Calculated properties

[r²SCAN+rVV10] rhombohedral FrAcSe2 (R-3m, No. 166): electric field gradient V_zz at Fr = -25.7 ×10²¹ V/m², asymmetry parameter of the electric field gradient at Fr = 0.00, electric field gradient V_zz at Ac = 11.5 ×10²¹ V/m², asymmetry parameter of the electric field gradient at Ac = 0.00, electric field gradient V_zz at Se = 0.35 ×10²¹ V/m², asymmetry parameter of the electric field gradient at Se = 0.00
[r²SCAN+rVV10] monoclinic Sr3Sn2As4 (C2/c, No. 15): electric field gradient V_zz at Sn = 9.87 ×10²¹ V/m², asymmetry parameter of the electric field gradient at Sn = 0.64
[r²SCAN+rVV10] monoclinic LaAgSnSe3 (P2_1/m, No. 11): electric field gradient V_zz at Sn = -8.16 ×10²¹ V/m², asymmetry parameter of the electric field gradient at Sn = 0.05
[r²SCAN+rVV10] Y8Te4SeS3 (R-3m): electric field gradient V_zz at Se = -2.24 ×10²¹ V/m², asymmetry parameter of the electric field gradient at Se = 0.00, electric field gradient V_zz at S = -0.68 ×10²¹ V/m², asymmetry parameter of the electric field gradient at S = 0.48, magnitude of e²qQ/h at the S site = 1.14 MHz, S NQR frequency ν_NQR (highest line) = 0.590 MHz